Simulation summary

formula, system, functional, remark, electric quadrupole interaction constant C_Q(⁶⁷Zn) [MHz], EFG tensor asymmetry
InGaZnO4 (amorphous), "Zn atom (bonded to 4 O; 3.00 Å from the defect) at an O vacancy holding one H (charge +1; as H on metal; the missing O was bonded to 3 In; nearest metals In at 2.0 Å, In at 2.1 Å, In at 2.3 Å, Zn at 3.1 Å and In at 3.1 Å)", r2SCAN meta-GGA, such values missed their lab check; a learned potential made the glass, 27.5, 0.53